Computed values

At the hybrid DFT (HSE06) level, AsPdRu in F-43m shows a density of states within about 0.2 eV of the Fermi energy of 0.359 states/eV per atom and a mean magnitude of the group velocity on the Fermi surface of 7.979 10⁵ m/s. At the DFT-LDA level, CoCu2Ni in R-3m shows a density of states within about 0.2 eV of the Fermi energy of 1.022 states/eV per atom, a mean magnitude of the group velocity on the Fermi surface of 2.922 10⁵ m/s, a DOS spin polarization near E_F of -54.05 % and a largest atomic spin magnetic moment of 1.456 μB. At the vdW-DF-cx level, AuGe2LaPd in P4/nmm shows a density of states within about 0.2 eV of the Fermi energy of 0.401 states/eV per atom. According to DFT (PBEsol), a (10-10)-oriented surface of InRuZr6 in R-3 (t_film = 4.7 Å) has a density of states within about 0.2 eV of the Fermi energy of 1.278 states/eV per atom.